compound  symmetry  case  functional  computed min. direct gap [eV]
RbPbI2Br  P4/mmm  at 2 GPa  PBE+D3  0.806
CdTiNSb  P3m1  -  PBE  0.800